r2SCAN meta-GGA run on Mo2V2C3 [R3m] finished: formation energy = -0.35 eV/atom
HSE06 hybrid DFT run on HfMoS3Te [P3m1] finished: density of states within about 0.2 eV of the Fermi level = 0.232 states/eV per atom
SOGGA11 run on NbTi2Si2C5 [P3m1] finished: volume = 12.2 Å³/atom
DFT (PBEsol) run on Zr3W3Ir2 [Pmm2] finished: volume = 17.0 Å³/atom
DFT (PBEsol) run on Cs4IrS4 [C2/m], uniaxially strained by +1.5% along [100] (remark: not the ground state) finished: net magnetic moment = 0.33 μB/atom
WC run on Hf2Mn4Al3 [P-3m1], ferromagnetic order finished: volume = 14.0 Å³/atom
DFT (PBEsol) run on Gd2S3-type Y2O3, -0.8% biaxial strain parallel to (001) (remark: doubtful) finished: hole mass (harmonic mean over directions) = 1.283 m_e
LAK run on ZrPd5Ag2 [I4/mmm] finished: reflectance at 589 nm = 61.36 %, refractive index at 589 nm = 3.804, extinction coefficient at 589 nm = 4.037, refractive index at 193 nm = 0.821, extinction coefficient at 193 nm = 1.694
LAK run on CaLaIr4As4 [P4/mmm] finished: density of states within about 0.2 eV of the Fermi level = 0.427 states/eV per atom
HSE06+D3 run on SbSeBr [P63mc], in the unit cell of SbSeCl finished: computed band gap = 1.34 eV; vs lab value: unstrained SbSeBr (SbSI type, Pnma): band gap = 1.84 eV
PET-OMAD-S+D3(BJ) (machine-learned potential) run on C10H8Cl2F2N2Pt [P-1], external pressure of 1.5 GPa finished: lowest optical phonon at the zone centre (negative if imaginary) = 70.24 cm⁻¹
OFR2 run on In2CAt2 [P-3m1] finished: computed band gap = 0.00 eV
PBEsol+DMFT run on Mn2Rh3Sb [P-3m1] finished: largest lasting moment of a d shell in the paramagnet = 3.955 μB, largest instantaneous moment of a d shell = 4.051 μB
HSE06 hybrid DFT run on Lu2SnTe [I-42d] finished: computed smallest direct gap = 0.815 eV, hole mass (harmonic mean over directions) = 0.512 m_e
HSE06 hybrid DFT run on GaTaO4 [P1] finished: energy relative to the P2/c order = 40.80 meV/atom
DFT-LDA run on β-O [R-3m] (remark: doubtful: the pseudopotential, basis or grid may have caused an error) finished: volume = 14.8 Å³/atom
r2SCAN meta-GGA run on Ti4MoGa [P4/mcc] finished: elastic constant C33 = 208.1 GPa, elastic constant C44 = 48.55 GPa, Poisson's ratio (Hill average) = 0.374, longitudinal speed of sound in a polycrystal = 5.508 km/s, transverse speed of sound in a polycrystal = 2.468 km/s, elastic Debye temperature = 322.9 K
r2SCAN meta-GGA run on NaLiMgZrSe4 [P2/m], -1.5% uniaxial strain along [100] finished: hole mass (harmonic mean over directions) = 0.471 m_e, energy relative to the unstrained cell = 1.324 meV/atom, uniaxial stress, positive in tension = -1.314 GPa
sX-LDA run on Ga2TeS [R3m], uniaxially strained by -3% along [1-100] finished: computed smallest direct gap = 0.880 eV
PET-MAD-S 1.6 (machine-learned potential) run on IrIn2 [Fddd], -1.5% biaxial strain parallel to (001) finished: volume = 19.7 Å³/atom
HSE06 hybrid DFT run on MgHg2Zn2Te5 [R3m], R3m site ordering, fraction of unlike pairs = 36% (remark: doubtful: it includes the strain energy of another functional's geometry) finished: energy relative to the R3m order with 43% unlike pairs = -0.669 meV/atom
PBE0 run on CuS2C2O6H6 [P-1] finished: net magnetic moment = 0.06 μB/atom
BEEF-vdW run on Co7Ge [Fm-3m] finished: volume = 11.3 Å³/atom
r2SCAN meta-GGA run on In7GaP5Sb3 [R3m], +1.5% biaxial strain in the (0001) plane finished: volume = 29.0 Å³/atom